According to r2SCAN, a (100)-oriented surface of AlRu2P in Cmcm (7.7 Å thick) has an average nearest-neighbor distance ⟨dNN⟩ of 2.317 Å, a vertical distance between the film's topmost and bottommost nuclei of 6.681 Å and a shortest nearest-neighbor distance of 2.201 Å.